DFT results

lanthanum platinum borocarbide (LaPt2B2C) in I4/mmm (r2SCAN lattice parameters and atomic positions) was studied in r2SCAN+SOC + Boltzmann transport with a constant mean free path (remark: not checked against measurements), where its relative resistivity change in a transverse magnetic field (orbital effect, averaged over three axes, B times mean free path of 100 T nm) equals 0.98 %, its relative resistivity change in a transverse magnetic field (orbital effect, averaged over three axes, B times mean free path of 1000 T nm) equals 27 %, its orbital Δρ_∥/ρ_0 averaged over three axes at Bℓ = 100 T·nm equals 0.54 % and its orbital Δρ_∥/ρ_0 averaged over three axes at Bℓ = 1000 T·nm equals 21 %.